{"formula": "CaAgBiCl6", "sg": "P-31c, #163", "xc": "r2SCAN+rVV10", "mean Bader charge (Ag) [e]": 0.67, "mean Bader charge (Ca) [e]": 1.59, "mean Bader charge (Bi) [e]": 1.74, "mean Bader charge (Cl) [e]": -0.67}